Calculated properties

Compound  Case  Theory  Dipole moment [D]  Mean Cr-O bond length [Å]
gaseous Cr(hfac)3  from the crystal with space group P21/c, 4 formula units per primitive cell  rev-vdW-DF2  0.02  1.949